Computed values

RbYOTe (space group Pmm2) was studied in HSE06, where its calculated smallest direct gap equals 0.909 eV.